First-principles data

SevenNet-0 (machine-learned potential) gives Ga$_{2}$AlMnCo$_{4}$ (P4/mmm) an energy of mixing from Co2MnGa and Co2AlGa in the Fm-3m structure of 24.50 meV/atom.